First-principles data

With PBEsol, we obtain for Rb3Ca2Cl7 (space group I4/mmm) (+2% biaxial strain in the (110) plane) a cell parameter a of 5.319 angstrom, a c lattice constant of 27.32 angstrom, a ρ of 2.513 g/cm^3, a mean nearest-neighbour distance of 2.855 angstrom, a shortest Rb–neighbor distance in the first coordination shell of 3.258 angstrom and a longest Rb–neighbour distance in the first coordination sphere of 3.852 angstrom.
With r²SCAN, we obtain for NiAl5 (space group C2/m) (+3% biaxial strain in the (001) plane) a cell parameter a of 4.844 angstrom, a cell length b of 8.540 angstrom, a c lattice constant of 4.636 angstrom, a ρ of 3.579 g/cm^3, a mean nearest-neighbour distance of 2.692 angstrom and a shortest Ni–neighbor distance in the first coordination shell of 2.680 angstrom.